When YZnIn2 (P4/mmm, tetragonal) is calculated with PBEsol, the DOS within ~0.4 eV of E_F is 0.363 states/eV per atom.
When Mn substituting for Fe in SrRuFeO6 (P312, trigonal) (on 1 of 6 sublattice sites) is calculated with r²SCAN (remark: doubtful: a reported test of magnetic order or of stability may not show what is said of it), the net magnetic moment of the simulation cell (spin only) is 35 μB.
We ran SevenNet-l3i5 (machine-learned potential) on Ta9Pd25Si2 (Cm, monoclinic) (close dopant pair) and found that its binding energy E_b of the defect pair (negative for attraction) is 0.164 eV.
We ran HSE06 on a (10-11)-oriented Nb6Cr7 surface (R-3m, rhombohedral) (12.5 Å thick layer) and found that its E_vac − E_F is 3.83 eV.